bare Al(111), reaction GeH4 → GeH3* + H* (dissociative adsorption), 1.10 nm² cell / r2SCAN+rVV10 / TS bond length of the Ge–H bond that is cleaved 1.83 angstrom / lower bound on the imaginary frequency of the transition state 683 cm⁻¹
Ge(111) with a monolayer of H (one on each outermost Ge atom), etch step (*Ge)GeH2F → *GeH + GeHF(g) (GeHF leaving), supercell cross-section 1.25 nm² / r2SCAN+rVV10 / Ge-H distance at the transition state (a bond that the reaction forms) 1.98 Å / scissile Ge–H bond length in the transition structure 1.72 angstrom / TS bond distance of the Ge–Ge bond cleaved in the reaction 2.51 angstrom / lower bound on the imaginary frequency of the transition state 407 cm⁻¹